DFT results

hexagonal BaAl2Si2O8 (space group P-3c1) (temperature: 300) was studied in Boltzmann equation in r2SCAN, where its direction-averaged lattice contribution to the thermal conductivity at 300 K from Boltzmann transport theory at the r2SCAN level equals 4.00 W/(m K), its 300 K lattice thermal conductivity (LTC) in the lowest-κ direction from r2SCAN Boltzmann transport calculations equals 1.86 W/(m K), its ratio of κL in the most conductive direction to that in the least conductive at 300 K (Boltzmann transport, r²SCAN) equals 2.72, its mean relative phonon linewidth at 300 K (BTE, r2SCAN) equals 2.0 % and its off-diagonal fraction κOD/κL at 300 K (BTE, r2SCAN) equals 9 %. When BaAl2Si2O8 (celsian, C2/c) is measured, the thermal conductivity is 1.42 W/(m K) (bulk average, natural mineral, from water-saturated powder, needle probe).

Na2LuScO4 (space group R-3m) (temperature: 300) was studied in Boltzmann equation in r2SCAN, where its direction-averaged lattice contribution to the thermal conductivity at 300 K from Boltzmann transport theory at the r2SCAN level equals 8.39 W/(m K).

La4N2Se3 (space group C2/c) was studied in Boltzmann equation in r2SCAN+rVV10, where its direction-averaged lattice contribution to the thermal conductivity at 300 K from Boltzmann transport theory at the r2SCAN level equals 2.55 W/(m K).

Within Boltzmann equation in r2SCAN, SrAl2GeO6 (space group Cmcm) (temperature: 300) is found to have a direction-averaged lattice contribution to the thermal conductivity at 300 K from Boltzmann transport theory at the r2SCAN level of 12.97 W/(m K).

Within Boltzmann equation in r2SCAN, spinel ZnRh2O4 (temperature: 300, grain: 20) is found to have a direction-averaged lattice contribution to the thermal conductivity at 300 K from Boltzmann transport theory at the r2SCAN level of 52.66 W/(m K), a 300 K lattice thermal conductivity (LTC) in the lowest-κ direction from r2SCAN Boltzmann transport calculations of 52.66 W/(m K), a ratio of κL in the most conductive direction to that in the least conductive at 300 K (Boltzmann transport, r²SCAN) of 1.00, a mean relative phonon linewidth at 300 K (BTE, r2SCAN) of 0.3 %, an off-diagonal fraction κOD/κL at 300 K (BTE, r2SCAN) of 1 % and a κL (r2SCAN, T = 300 K, grain size 20 nm) of 9.3 W/(m K).

Within Boltzmann equation in r2SCAN+rVV10, SrI2 (space group Pbcn) (temperature: 300) is found to have a direction-averaged lattice contribution to the thermal conductivity at 300 K from Boltzmann transport theory at the r2SCAN level of 0.40 W/(m K).

NaInS2 (space group R-3m) (temperature: 300) was studied in Boltzmann equation in r2SCAN, where its direction-averaged lattice contribution to the thermal conductivity at 300 K from Boltzmann transport theory at the r2SCAN level equals 2.87 W/(m K), its smallest principal value of the lattice thermal conductivity tensor at 300 K calculated with the r²SCAN functional equals 1.89 W/(m K), its r2SCAN anisotropy ratio (max/min) of the lattice thermal conductivity κL at 300 K equals 1.8, its mean phonon Γ/ω (r2SCAN, 300 K) equals 3.7 % and its off-diagonal fraction κOD/κL at 300 K (BTE, r2SCAN) equals 6 %.

Within Boltzmann equation in r2SCAN, Sc2AlO3(BO3) (space group C2/m) (temperature: 300) is found to have a direction-averaged lattice contribution to the thermal conductivity at 300 K from Boltzmann transport theory at the r2SCAN level of 7.79 W/(m K).

Within Boltzmann equation in r2SCAN, MgSc2S4 (space group P-3m1) (temperature: 300) is found to have a direction-averaged lattice contribution to the thermal conductivity at 300 K from Boltzmann transport theory at the r2SCAN level of 7.60 W/(m K), a smallest principal value of the lattice thermal conductivity tensor at 300 K calculated with the r²SCAN functional of 5.79 W/(m K), a r2SCAN anisotropy ratio (max/min) of the lattice thermal conductivity κL at 300 K of 1.5, a mean phonon Γ/ω (r2SCAN, 300 K) of 1.3 % and an off-diagonal fraction κOD/κL at 300 K (BTE, r2SCAN) of 5 %.

Within Boltzmann equation in r2SCAN, Li3PdO2F (space group Pmmm) (temperature: 300) is found to have a direction-averaged lattice contribution to the thermal conductivity at 300 K from Boltzmann transport theory at the r2SCAN level of 6.44 W/(m K), a smallest principal value of the lattice thermal conductivity tensor at 300 K calculated with the r²SCAN functional of 4.58 W/(m K), a r2SCAN anisotropy ratio (max/min) of the lattice thermal conductivity κL at 300 K of 2.0, a mean phonon Γ/ω (r2SCAN, 300 K) of 5.6 % and an off-diagonal fraction κOD/κL at 300 K (BTE, r2SCAN) of 7 %.

La2O2Te (space group I4/mmm) (temperature: 300) was studied in Boltzmann equation in r2SCAN, where its direction-averaged lattice contribution to the thermal conductivity at 300 K from Boltzmann transport theory at the r2SCAN level equals 7.93 W/(m K) and its off-diagonal fraction κOD/κL at 300 K (BTE, r2SCAN) equals 1 %.

Within Boltzmann equation in r2SCAN, BaPdF4 (space group I4/mcm) (temperature: 300) is found to have a direction-averaged lattice contribution to the thermal conductivity at 300 K from Boltzmann transport theory at the r2SCAN level of 2.67 W/(m K).

Ca3PdO4 (space group C2/m) (temperature: 300) was studied in Boltzmann equation in r2SCAN+rVV10, where its direction-averaged lattice contribution to the thermal conductivity at 300 K from Boltzmann transport theory at the r2SCAN level equals 12.99 W/(m K).

Within Boltzmann equation in r2SCAN, AlRhO3 (space group P6_3/mmc) (temperature: 300, grain: 20) is found to have a direction-averaged lattice contribution to the thermal conductivity at 300 K from Boltzmann transport theory at the r2SCAN level of 98.93 W/(m K) and a κL (r2SCAN, T = 300 K, grain size 20 nm) of 19.4 W/(m K).

Within Boltzmann equation in r2SCAN, ZnCN2 (space group R3m) (temperature: 300) is found to have a direction-averaged lattice contribution to the thermal conductivity at 300 K from Boltzmann transport theory at the r2SCAN level of 10.35 W/(m K).

Within Boltzmann equation in r2SCAN, Li2HgSiO4 (space group Pnma) (temperature: 300) is found to have a direction-averaged lattice contribution to the thermal conductivity at 300 K from Boltzmann transport theory at the r2SCAN level of 3.22 W/(m K), a smallest principal value of the lattice thermal conductivity tensor at 300 K calculated with the r²SCAN functional of 2.49 W/(m K), a r2SCAN anisotropy ratio (max/min) of the lattice thermal conductivity κL at 300 K of 1.8, a mean phonon Γ/ω (r2SCAN, 300 K) of 2.6 % and an off-diagonal fraction κOD/κL at 300 K (BTE, r2SCAN) of 14 %.

Na2Be2AsP (space group P-6m2) (temperature: 300) was studied in Boltzmann equation in r2SCAN, where its direction-averaged lattice contribution to the thermal conductivity at 300 K from Boltzmann transport theory at the r2SCAN level equals 10.13 W/(m K), its smallest principal value of the lattice thermal conductivity tensor at 300 K calculated with the r²SCAN functional equals 2.14 W/(m K), its r2SCAN anisotropy ratio (max/min) of the lattice thermal conductivity κL at 300 K equals 6.6, its mean phonon Γ/ω (r2SCAN, 300 K) equals 1.3 % and its off-diagonal fraction κOD/κL at 300 K (BTE, r2SCAN) equals 1 %.

Within Boltzmann equation in r2SCAN+rVV10, Na2AgSb (space group Cmcm) is found to have a direction-averaged lattice contribution to the thermal conductivity at 300 K from Boltzmann transport theory at the r2SCAN level of 1.41 W/(m K).

PtHfSe2S2 (space group R-3m) (temperature: 300) was studied in Boltzmann equation in r2SCAN+D4, where its direction-averaged lattice contribution to the thermal conductivity at 300 K from Boltzmann transport theory at the r2SCAN level equals 23.58 W/(m K).

scheelite-type LiBiF4 (temperature: 300) was studied in Boltzmann equation in r2SCAN, where its direction-averaged lattice contribution to the thermal conductivity at 300 K from Boltzmann transport theory at the r2SCAN level equals 2.07 W/(m K).

Tl2Cu2ZrS4 (space group C2/m) (temperature: 300) was studied in Boltzmann equation in r2SCAN, where its direction-averaged lattice contribution to the thermal conductivity at 300 K from Boltzmann transport theory at the r2SCAN level equals 0.87 W/(m K).

layered LiRhO2 (space group R-3m) (temperature: 300, grain: 20) was studied in Boltzmann equation in r2SCAN, where its direction-averaged lattice contribution to the thermal conductivity at 300 K from Boltzmann transport theory at the r2SCAN level equals 6.82 W/(m K) and its κL (r2SCAN, T = 300 K, grain size 20 nm) equals 4.5 W/(m K).

TbOCl (space group R-3m) was studied in Boltzmann equation in r2SCAN+rVV10, where its direction-averaged lattice contribution to the thermal conductivity at 300 K from Boltzmann transport theory at the r2SCAN level equals 13.72 W/(m K), its 300 K lattice thermal conductivity (LTC) in the lowest-κ direction from r2SCAN Boltzmann transport calculations equals 1.69 W/(m K), its off-diagonal fraction κOD/κL at 300 K (BTE, r2SCAN) equals 0.0 %, its mean phonon Γ/ω (r2SCAN+vdW, 300 K) equals 1.0 % and its r2SCAN+rVV10 anisotropy ratio (max/min) of the lattice thermal conductivity at 300 K equals 11.7.

PdZr2Se2S4 (space group P-3m1) (temperature: 300) was studied in Boltzmann equation in r2SCAN+rVV10, where its direction-averaged lattice contribution to the thermal conductivity at 300 K from Boltzmann transport theory at the r2SCAN level equals 14.53 W/(m K), its 300 K lattice thermal conductivity (LTC) in the lowest-κ direction from r2SCAN Boltzmann transport calculations equals 0.83 W/(m K) and its off-diagonal fraction κOD/κL at 300 K (BTE, r2SCAN) equals 1 %.

Within Boltzmann equation in r2SCAN+rVV10, CaGaAlAs2 (space group R3m) (temperature: 300, grain: 50) is found to have a direction-averaged lattice contribution to the thermal conductivity at 300 K from Boltzmann transport theory at the r2SCAN level of 7.17 W/(m K), a 300 K lattice thermal conductivity (LTC) in the lowest-κ direction from r2SCAN Boltzmann transport calculations of 6.41 W/(m K), a ratio of κL in the most conductive direction to that in the least conductive at 300 K (Boltzmann transport, r²SCAN) of 1.18, a mean relative phonon linewidth at 300 K (BTE, r2SCAN) of 0.8 %, an off-diagonal fraction κOD/κL at 300 K (BTE, r2SCAN) of 4 % and a κL (r2SCAN+vdW, 300 K, grain size 50 nm) of 3.5 W/(m K).

Na2SeO4 (space group Fddd) (temperature: 300) was studied in Boltzmann equation in r2SCAN, where its direction-averaged lattice contribution to the thermal conductivity at 300 K from Boltzmann transport theory at the r2SCAN level equals 1.74 W/(m K).

Within Boltzmann equation in r2SCAN, alpha-SrUO4 (temperature: 300) is found to have a direction-averaged lattice contribution to the thermal conductivity at 300 K from Boltzmann transport theory at the r2SCAN level of 8.39 W/(m K) and an off-diagonal fraction κOD/κL at 300 K (BTE, r2SCAN) of 3 %.

alphaII-VO(PO4) was studied in Boltzmann equation in r2SCAN+rVV10, where its direction-averaged lattice contribution to the thermal conductivity at 300 K from Boltzmann transport theory at the r2SCAN level equals 10.29 W/(m K).

RbPdTlAs2 (space group Cmcm) (temperature: 300) was studied in Boltzmann equation in r2SCAN+rVV10, where its direction-averaged lattice contribution to the thermal conductivity at 300 K from Boltzmann transport theory at the r2SCAN level equals 0.41 W/(m K), its 300 K lattice thermal conductivity (LTC) in the lowest-κ direction from r2SCAN Boltzmann transport calculations equals 0.35 W/(m K) and its ratio of κL in the most conductive direction to that in the least conductive at 300 K (Boltzmann transport, r²SCAN) equals 1.49.

double perovskite Ba2ScTaO6 (space group Fm-3m) (temperature: 300, grain: 20) was studied in Boltzmann equation in r2SCAN, where its direction-averaged lattice contribution to the thermal conductivity at 300 K from Boltzmann transport theory at the r2SCAN level equals 7.53 W/(m K), its 300 K lattice thermal conductivity (LTC) in the lowest-κ direction from r2SCAN Boltzmann transport calculations equals 7.53 W/(m K), its ratio of κL in the most conductive direction to that in the least conductive at 300 K (Boltzmann transport, r²SCAN) equals 1.00, its mean relative phonon linewidth at 300 K (BTE, r2SCAN) equals 1.8 %, its off-diagonal fraction κOD/κL at 300 K (BTE, r2SCAN) equals 5 % and its κL (r2SCAN, T = 300 K, grain size 20 nm) equals 3.7 W/(m K).

OsSe2 (space group Pnnm) (temperature: 300) was studied in Boltzmann equation in r2SCAN, where its direction-averaged lattice contribution to the thermal conductivity at 300 K from Boltzmann transport theory at the r2SCAN level equals 29.30 W/(m K).